transition-state theory on ωB97M-V//r2SCAN+rVV10 predicts that the reaction [C4H12NSi]* + RuCpEt(CO)2 → [C4H12NSi]Ru(C5H5)Et(CO)* + CO (RuCpEt(CO)2 = dicarbonyl(cyclopentadienyl)(ethyl)ruthenium) at a full inhibitor layer of bis(dimethylamino)dimethylsilane (bound by SiMe2(NMe2)2 + H* → SiC4H12N* + C2H7N; 2.1 per nm²) on OH-terminated amorphous SiO2 (4.1 OH nm⁻²) (1.45 nm² supercell, gas pressure 10 Pa) (remark: not checked against measurements; from a constrained structure, not a true saddle; one patch of a glass that a learned potential made; the slab has a lower form; with estimated vibrations) has a log10(net TOF / s⁻¹) at 150 °C, without competing reactions of -21.3, a log10(net TOF / s⁻¹) at 250 °C, without competing reactions of -17.5 and a log10(net TOF / s⁻¹) at 350 °C, without competing reactions of -14.8.

transition-state theory on rev-vdW-DF2//r2SCAN+rVV10 predicts that the reaction HfI4 → HfI4* (between the inhibitors) at a full inhibitor layer of (dimethylamino)trimethylsilane (bound by SiMe3(NMe2) → SiC5H14N* + ½ H2; 2.0 per nm²) on clean W(110) (1.48 nm² supercell, gas pressure 10 Pa) (remark: not checked against measurements; from a constrained structure, not a true saddle; the inhibitors move aside, over an unknown barrier; the top may be a constrained point on the way into the layer; with estimated vibrations) has an activation energy for reaction out of the adsorbed state from the Arrhenius equation at 250 °C of 0.16 eV and a log10[k(250 °C)/s⁻¹] for the adsorbed precursor state reacting of 10.9.

r2SCAN+rVV10 gives the reaction O-H* + RuCp2 → O-Ru(C5H5)* + CpH (RuCp2 = bis(cyclopentadienyl)ruthenium) on m-HfO2(-111) with surface hydroxyls present as bridging OH (2.3 nm⁻²) and terminal OH (2.3 nm⁻²) (slab cell with a surface area of 1.31 nm²) (remark: this method missed its lab check on barriers; the reference surface relaxed to a lower form) an activation barrier from the adsorbed state of 1.96 eV and a TS energy relative to separated reactants of 1.11 eV.

transition-state theory on optB88-vdW//r2SCAN+rVV10 predicts that the reaction Ru(tmm)(CO)3 → C7H5O3Ru* + H* (by C-H scission; Ru(tmm)(CO)3 = tricarbonyl(trimethylenemethane)ruthenium) at a full inhibitor layer of butyltrihydroxysilane (bound by Si(nBu)(OH)3 → SiC4H11O3* + ½ H2; 5.1 per nm²), less one molecule per cell, on clean Ru(0001) (1.57 nm² supercell, gas pressure 10 Pa) (remark: not checked against measurements; an unconfirmed saddle; the reference layer relaxed to a lower form; with estimated vibrations) has an activation energy for reaction out of the adsorbed state from the Arrhenius equation at 250 °C of 1.55 eV, a log10[k(250 °C)/s⁻¹] for the adsorbed precursor state reacting of -2.5, a log10(k_rev/s⁻¹) at 250 °C of 7.4 and a lg of the reactive collision probability at the surface at 250 °C of -14.4.

transition-state theory on r2SCAN+rVV10 gives the reaction [C6H6N]* + Hf(MeCp)2Me2 → Me* + [C6H6N]Hf(MeCp)2Me (Hf(MeCp)2Me2 = dimethylbis(methylcyclopentadienyl)hafnium) at a full inhibitor layer of aniline (bound by aniline → C6H6N* + ½ H2; 5.4 per nm²), less one molecule per cell, on bare Cu(111) (1.48 nm² cell, gas at 10 Pa) (remark: not checked against measurements; a higher saddle may lie on the way; a lower path may exist; a surface atom is drawn up, over an unknown barrier; an inhibitor lifts off the surface, over an unknown barrier; an unconfirmed saddle; with estimated vibrations) a log10(net TOF / s⁻¹) at 150 °C, without competing reactions of -26.9, a log10(net TOF / s⁻¹) at 250 °C, without competing reactions of -22.2 and a log10(net TOF / s⁻¹) at 350 °C, without competing reactions of -19.0.

transition-state theory on rev-vdW-DF2//r2SCAN+rVV10 gives the reaction Ru(chd)(CO)3 → C9H7O3Ru* + H* (by C-H scission, on the surface's metal atoms; Ru(chd)(CO)3 = tricarbonyl(1,3-cyclohexadiene)ruthenium) at a full inhibitor layer of ethanol (bound by EtOH → C2H5O* + ½ H2; 6.7 per nm²) on bare TiN(100) (1.78 nm² cell, gas at 10 Pa) (remark: not checked against measurements; from a constrained structure, not a true saddle; its electronic state is in doubt; the final products' energy is unknown; with estimated vibrations) a log10(net TOF / s⁻¹) at 150 °C, without competing reactions of -40.0, a log10(net TOF / s⁻¹) at 250 °C, without competing reactions of -32.7 and a log10(net TOF / s⁻¹) at 350 °C, without competing reactions of -27.8.